Calculated properties

r2SCAN+rVV10 predicts that 4H polytype SiC(11-20), adsorbed H coverage 22.4 nm⁻² on the initially clean surface (cell area 1.07 nm²) (remark: a rebuilt layer, which a real surface needn't reach; from a provisional projection) has a mean ICOHP of the intact back bonds to C before the modification (surface Si bonded to 1 H of the added atoms) of -8.52 eV and a mean ICOHP of the intact back bonds to C after the modification (surface Si bonded to 1 H of the added atoms) of -7.15 eV.